Simulation summary

We ran a collision-limit estimate on CCSD(T)//PBE0-D3(BJ) on the gas-phase reaction BeEt2 → BeEt + Et (remark: not checked against measurements) and found that its log10 of an upper bound on the high-pressure rate constant in s⁻¹ (200 °C) is -20.4, its log10 of an upper bound on the high-pressure rate constant in s⁻¹ (300 °C) is -13.5 and its log10 of an upper bound on the high-pressure rate constant in s⁻¹ (400 °C) is -8.6. We ran a collision-limit estimate on ωB97M(2)//PBE0-D3(BJ) on the gas-phase reaction MoF → Mo + F (remark: not checked against measurements) and found that its log10 of an upper bound on the high-pressure rate constant in s⁻¹ (200 °C) is -37.0, its log10 of an upper bound on the high-pressure rate constant in s⁻¹ (300 °C) is -28.0 and its log10 of an upper bound on the high-pressure rate constant in s⁻¹ (400 °C) is -21.6. When the gas-phase reaction MoCl4 → MoCl3 + Cl is calculated with a collision-limit estimate on PBE0-D3(BJ) (remark: not checked against measurements), the log10 of an upper bound on the high-pressure rate constant in s⁻¹ (200 °C) is -19.7, the log10 of an upper bound on the high-pressure rate constant in s⁻¹ (300 °C) is -13.3 and the log10 of an upper bound on the high-pressure rate constant in s⁻¹ (400 °C) is -8.8. When the gas-phase reaction Si3H8 → SiH2(SiH3) + SiH3 is calculated with a collision-limit estimate on ωB97M-V//PBE0-D3(BJ) (remark: not checked against measurements), the log10 of an upper bound on the high-pressure rate constant in s⁻¹ (200 °C) is -16.3, the log10 of an upper bound on the high-pressure rate constant in s⁻¹ (300 °C) is -10.2 and the log10 of an upper bound on the high-pressure rate constant in s⁻¹ (400 °C) is -5.9.